| compound | symmetry | case | theory | remark | result |
|---|---|---|---|---|---|
| a-InGaZnO4 obtained at a quenching rate of 3 K ps⁻¹ | - | O atom (bonded to 2 In and 1 Ga; 3.87 Å from the defect) at an O vacancy holding two H (charge 0; as two H on metals; the missing O was bonded to 2 In and 1 Zn; nearest metals In at 2.0 Å, In at 2.1 Å, Zn at 2.2 Å, Ga at 2.9 Å and Zn at 3.3 Å) | HSE06 on r2SCAN geometries | such values missed their lab check; a learned potential made the glass | ¹⁷O quadrupole coupling constant (C_Q) 6.53 MHz |
| O vacancy occupied by a single H atom in amorphous In-Ga-Zn-O (In:Ga:Zn = 3:2:1) | - | mean over sites, Fermi level at the conduction band minimum, against ½O2 and ½H2 | HSE06 (relaxed in HSE06) | a learned potential made the glass; not checked against measurements | E_f (q = +1) 3.10 eV |
| defect complex V_O + 2 F near the heterointerface of an amorphous Al2O3 film on amorphous InGaZnO4 | - | 6.6 Å into the amorphous InGaZnO4 from interface 2 | HISS | one site in one model; a lower structure may be missing; not checked against measurements | passivation reaction energy referenced to F2 molecules, with the Fermi level at mid-gap of amorphous InGaZnO4 (negative = exothermic) -5.31 eV; energy of the passivation reaction with 2 HF that releases H2 (negative = exothermic), EF at midgap of amorphous InGaZnO4 0.77 eV |
| wurtzite AlN | P63mc, no. 186 | point defect C_Al, charge +2, spin 1/2, about Cs symmetry, nucleus: C with 3 N at 1.41 Å, part of the defect, 2.76 Å from the atom with the most spin | r2SCAN on HSE06 geometries | in a test radical the isotropic part was over 25% off the all-electron value | isotropic ¹³C hyperfine coupling constant 2.11 MHz; ¹³C anisotropic hyperfine parameter b (A∥ = a + 2b) 0.29 MHz |
| a-InZnO (In:Zn = 1:3) | - | O atom (bonded to 2 In and 2 Zn; 3.69 Å from the defect) at interstitial H (charge +1; as a hydroxyl; nearest metals Zn at 2.4 Å, Zn at 2.4 Å, Zn at 2.5 Å, Zn at 2.9 Å and Zn at 2.9 Å) | HSE06 on r2SCAN geometries | such values missed their lab check; a learned potential made the glass | ¹⁷O quadrupole coupling constant (C_Q) 2.76 MHz |
| the gas-phase dissociative electron attachment e⁻ + GeMe3(iPr) → GeMe3⁻ + iPr | - | - | r2SCAN-D4//ωB97X-D3(BJ) | not checked against measurements | 0 K thermochemical threshold energy 1.69 eV |
| Zn at the Σ5 (210)[001] symmetric tilt grain boundary in fcc Rh | - | 1.24 solute atoms per nm² | r2SCAN meta-GGA | this method missed its lab check | segregation energy at the most stable site, relative to the most stable site in bulk Rh (negative = bound) -0.25 eV |
| polar orthorhombic Pca2₁ Hf0.5Zr0.5O2 with Al on an Hf site paired with a vacant O site at the 180° domain wall on (100) | - | with the tetragonal pattern reversed and the polar layers in register, cations ordered in planes that alternate along c, charge +1, defect at (0, 0, 0) and (0.25, -0.25, -0.25) of the non-polar parent's cell, 3-fold O site, one defect per 51 Å² of wall | r2SCAN on r2SCAN+rVV10 geometries | not checked against measurements; the defect partly reverses its neighbours; the defect changes its form as the wall passes; uncorrected for its images' field, which can attract the wall | magnitude of ΔE between the domains on either side of the wall 0.559 eV |